GGA-PBEsol gives CsTl4BrF4 (P2/m) a crystallographic density Dx of 7.44 g/cm3. HSE predicts that KCrVO6 (#2) has a computed Eg (direct) of 3.32 eV.